Calculations on the recoil ejection of W from the surface of clean W(110) (outermost W atom (10 W–W bonds to the surface) given a recoil energy of 11.18 eV along the outward normal, 0.85 nm² cell, 0 K, single trajectory) with r²SCAN molecular dynamics yield a magnetic moment within the W's atomic spheres (at 15.94 fs) of 0.00 μB, a magnetic moment within the W's atomic spheres (at 33.28 fs) of 1.46 μB, a magnetic moment within the W's atomic spheres (at 49.12 fs) of 2.05 μB, a magnetic moment within the W's atomic spheres (at 70.85 fs) of 3.44 μB, a magnetic moment within the W's atomic spheres (at 96.8 fs) of 3.91 μB and a magnetic moment within the W's atomic spheres (at 123.11 fs) of 4.16 μB.